monoclinic Ag2SbPS4 in Cm, monoclinic by r²SCAN -> conduction-band effective mass 1.40 m_e
monoclinic Rb2HgZn2Se4 in C2/m, monoclinic by r2SCAN+rVV10 -> conduction-band effective mass 0.31 m_e
tetragonal BiGa2Te4 in I4/m, tetragonal by r2SCAN+rVV10 -> conduction-band effective mass 0.69 m_e
K5InMo4O16 in C2/c by r²SCAN -> conduction-band effective mass 6.20 m_e